Simulation summary

bare (110)-oriented tantalum surface, ordered monolayer of the carboxylic acid C12H25NO2 (R-COOH → RCOO* + ½ H2, R = 11-aminoundecyl), 3.72 molecules per nm², 2 per cell / rev-vdW-DF2 (remark: not checked against measurements; a carboxylate has bent over, and binds through its carbon too) / ΔE_rxn per molecule (vs uncoated surface + gas, negative if favourable) -4.44 eV / grafting energy per unit area from the vapour onto the ungrafted surface (negative = favourable) -16.5 eV/nm²
bare AlN(10-10), ordered monolayer of the phosphonic acid C7H9O3P (R-PO(OH)2 → RPO3H* + H*, R = benzyl, H* on a surface anion), 4.32 molecules per nm², 2 per cell / rev-vdW-DF2 (remark: not checked against measurements; protons moved, so the layer isn't quite the equation's product; the molecules pull a cation off the surface, and may etch it) / ΔE_rxn per molecule (vs uncoated surface + gas, negative if favourable) -5.91 eV / grafting energy per unit area from the vapour onto the ungrafted surface (negative = favourable) -25.5 eV/nm²
bare Al(111), ordered monolayer of the sulfonic acid C12H26O3S (R-SO3H → RSO3* + ½ H2, R = dodecyl), 3.63 molecules per nm², 1 per cell / rev-vdW-DF2 (remark: not checked against measurements; a thicker slab binds a little more weakly) / ΔE_rxn per molecule (vs uncoated surface + gas, negative if favourable) -3.06 eV / grafting energy per unit area from the vapour onto the ungrafted surface (negative = favourable) -11.1 eV/nm²
bare (110) surface of NiAl, ordered monolayer of the thiol C6H5F9S (R-SH → RS* + ½ H2, R = 1H,1H,2H,2H-perfluorohexyl), 2.89 molecules per nm², 1 per cell / rev-vdW-DF2 (remark: not checked against measurements) / ΔE_rxn per molecule (vs uncoated surface + gas, negative if favourable) -1.55 eV / grafting energy per unit area from the vapour onto the ungrafted surface (negative = favourable) -4.5 eV/nm² / work function of the bare surface 4.91 eV
bare Ir(111), ordered monolayer of the phosphonic acid C18H39O3P (R-PO(OH)2 → RPO3* + H2, R = octadecyl), 3.93 molecules per nm², 1 per cell / optB88-vdW on rev-vdW-DF2 geometries (remark: not checked against measurements; a thicker slab probably binds a little more strongly) / ΔE_rxn per molecule (vs uncoated surface + gas, negative if favourable) -3.00 eV
bare tetragonal SrTiO3(001), SrO-ended, ordered monolayer of the phosphonic acid C12H27O3P (R-PO(OH)2 → RPO3H* + H*, R = dodecyl, H* on a surface anion), 3.3 molecules per nm², 1 per cell / rev-vdW-DF2 (remark: not checked against measurements; protons moved, so the layer isn't quite the equation's product; includes a rearrangement of the surface) / ΔE_rxn per molecule (vs uncoated surface + gas, negative if favourable) -4.02 eV / grafting energy per unit area from the vapour onto the ungrafted surface (negative = favourable) -13.3 eV/nm²
bare CoSi2(111), ending in a Si-Co-Si trilayer, ordered monolayer of the thiol C8H18S (R-SH → RS* + ½ H2, R = octyl), 4.1 molecules per nm², 2 per cell / BEEF-vdW on rev-vdW-DF2 geometries (remark: not checked against measurements) / ΔE_rxn per molecule (vs uncoated surface + gas, negative if favourable) -1.53 eV / work function of the bare surface 5.37 eV
bare (110) surface of RuAl, ordered monolayer of the amine C12H27N (R-NH2 → RNH2*, R = dodecyl), 5.32 molecules per nm², 2 per cell / optB88-vdW on rev-vdW-DF2 geometries (remark: not checked against measurements; r2SCAN+rVV10's magnetism here may be an artefact) / ΔE_rxn per molecule (vs uncoated surface + gas, negative if favourable) -2.24 eV
bare (100) surface of ZrN, ordered monolayer of the carboxylic acid C5H10O2 (R-COOH → RCOO* + ½ H2, R = butyl), 4.77 molecules per nm², 1 per cell / BEEF-vdW on rev-vdW-DF2 geometries (remark: not checked against measurements) / ΔE_rxn per molecule (vs uncoated surface + gas, negative if favourable) -2.98 eV / work function of the bare surface 2.71 eV
Si(111), with one OH on each top Si atom, ordered monolayer of the aminosilane C12H29NSi (O-H* + R-SiMe2(NMe2) → O-SiMe2R* + HNMe2, R = octyl), 2.23 molecules per nm², 2 per cell / optB88-vdW on rev-vdW-DF2 geometries (remark: not checked against measurements) / ΔE_rxn per molecule (vs uncoated surface + gas, negative if favourable) -1.59 eV
bare Ag(111), ordered monolayer of the alcohol C12H26O (R-OH → RO* + ½ H2, R = dodecyl), 4.63 molecules per nm², 1 per cell / optB88-vdW on rev-vdW-DF2 geometries (remark: not checked against measurements) / ΔE_rxn per molecule (vs uncoated surface + gas, negative if favourable) -1.19 eV
bare (111)-oriented rhodium surface, ordered monolayer of the phosphonic acid C7H9O3P (R-PO(OH)2 → RPO3H* + ½ H2, R = benzyl), 4.6 molecules per nm², 2 per cell / BEEF-vdW on rev-vdW-DF2 geometries (remark: not checked against measurements) / ΔE_rxn per molecule (vs uncoated surface + gas, negative if favourable) -0.86 eV / work function of the bare surface 5.36 eV
bare Cu(111), ordered monolayer of the alcohol C10H5F17O (R-OH → RO* + ½ H2, R = 1H,1H,2H,2H-perfluorodecyl), 3.64 molecules per nm², 2 per cell / optB88-vdW on rev-vdW-DF2 geometries (remark: not checked against measurements) / ΔE_rxn per molecule (vs uncoated surface + gas, negative if favourable) -1.39 eV
bare wurtzite ZnO(10-10), ordered monolayer of the phosphonic acid C2H7O3P (R-PO(OH)2 → RPO3H* + H*, R = ethyl, H* on a surface anion), 2.98 molecules per nm², 1 per cell / r²SCAN+rVV10 on rev-vdW-DF2 geometries (remark: not checked against measurements) / ΔE_rxn per molecule (vs uncoated surface + gas, negative if favourable) -3.73 eV
bare SnO2(110) in the rutile structure, ordered monolayer of the sulfonic acid C10H5F17O3S (R-SO3H → RSO3* + H*, R = 1H,1H,2H,2H-perfluorodecyl, H* on a surface anion), 1.86 molecules per nm², 2 per cell / r²SCAN+rVV10 on rev-vdW-DF2 geometries (remark: not checked against measurements; sensitive to the slab's thickness) / ΔE_rxn per molecule (vs uncoated surface + gas, negative if favourable) -4.24 eV